Simulation summary

CO adsorbed on the clean Ti(0001) surface, molecularly adsorbed at 0.84 per nm² by r2SCAN+rVV10 (remark: the slab's magnetism is unchecked; the slab's magnetism is probably much exaggerated; some Bader basins are ill defined) → net Bader charge of the adsorbate -1.94 e
MoF6 adsorbed on fluorinated α-Al2O3(0001), with 15.3 bridging F per nm², coverage 0.73 per nm², intact by r2SCAN+rVV10 → net Bader charge of the adsorbate 0.00 e, adsorption-induced change in vacuum level, ΔE_vac -0.01 eV
CH2CHCHC adsorbed on Si-terminated CoSi2(111) by rev-vdW-DF2 → net Bader charge of the adsorbate -1.32 e, ΔΦ upon adsorption (1 adsorbate per 1.12 nm²) -0.65 eV, top harmonic vibrational frequency of the adsorbed species 3049 cm-1
COOH adsorbed on the Si-terminated (10-11) surface of hexagonal MoSi2 by rev-vdW-DF2 (remark: the surface itself rearranges) → net Bader charge of the adsorbate -0.85 e, ΔΦ upon adsorption (1 adsorbate per 1.07 nm²) -0.06 eV, top harmonic vibrational frequency of the adsorbed species 3512 cm-1
RuH(PF3)2(ads) on RuAl(100) with Al termination by rev-vdW-DF2 → net Bader charge of the adsorbate -2.32 e, ΔΦ upon adsorption (1 adsorbate per 1.07 nm²) 1.78 eV, top harmonic vibrational frequency of the adsorbed species 1443 cm-1
NH3 adsorbed on Ru(0001) precovered with 1.9 (Cp) per nm², 1.59 nm² cell by rev-vdW-DF2 → net Bader charge of the adsorbate 0.10 e, work-function difference between the surface with and without the adsorbate -0.33 eV, top harmonic vibrational frequency of the adsorbed species 3427 cm-1
NO adsorbed on fluorinated rutile TiO2(110) with 5.2 terminal and 5.2 bridging F per nm², molecularly adsorbed at 0.87 per nm² by r2SCAN+rVV10 (remark: the gap nearly closes, so it's sensitive to the cell and method; the surface is metastable, as it has a lower form) → net Bader charge of the adsorbate 0.32 e, adsorption-induced change in vacuum level, ΔE_vac -1.03 eV, size of the Hirshfeld-partitioned spin moment on the adsorbed species 0.65 μB
HCO adsorbed on Si-terminated MnP-type RhSi(011) (axes b < a < c) by rev-vdW-DF2 → net Bader charge of the adsorbate -0.62 e, ΔΦ upon adsorption (1 adsorbate per 1.58 nm²) -0.07 eV, top harmonic vibrational frequency of the adsorbed species 2948 cm-1
TaCl5 on the fully Si–CH3 terminated Si(111) surface, molecularly adsorbed at 0.87 per nm² by r2SCAN+rVV10 (remark: the gap nearly closes, so it's sensitive to the cell and method) → net Bader charge of the adsorbate -0.06 e, adsorption-induced change in vacuum level, ΔE_vac 0.04 eV
CoCp2 adsorbed on bare W(110), coverage 0.88 per nm², intact by r2SCAN+rVV10 (remark: partly dissociated, with a bond stretched by over 18%) → net Bader charge of the adsorbate -1.92 e, ΔΦ_ads -1.46 eV, size of the Hirshfeld-partitioned spin moment on the adsorbed species 0.00 μB
W(NtBu)2(NMe2)2 adsorbed on bare NiSi(010), in the setting Pnma, whose b is the shortest axis, coverage 0.44 per nm², intact by r2SCAN+rVV10 (remark: partly dissociated, with a bond stretched by over 18%; the thin slab distorts; the surface is metastable, as it has a lower form) → net Bader charge of the adsorbate -1.29 e, ΔΦ_ads -1.18 eV
CH3CHCH adsorbed on the Cu (111) facet by rev-vdW-DF2 → net Bader charge of the adsorbate -0.35 e, ΔΦ upon adsorption (1 adsorbate per 0.9 nm²) -0.65 eV, top harmonic vibrational frequency of the adsorbed species 3017 cm-1